Calculations on a C atom (in a molecule with no bond to the surface; bonded to 3 H and N; one of 6 alike) of intact adsorbed HfCp(NMe2)3 on a-SiO2 functionalized with OH at 4.1 groups/nm² (areal coverage of 0.69 per square nanometer) with PBEsol ΔSCF on r2SCAN+rVV10 geometries (remark: its lab check passed, but had no case like this; one small patch, and a learned potential made the glass; the surface is metastable, as it has a lower form; at best metastable, as a reacted form is lower) yield a core-level C 1s binding energy (from the vacuum level of the adsorbate-free surface, calibrated to one measured line) of 290.85 eV.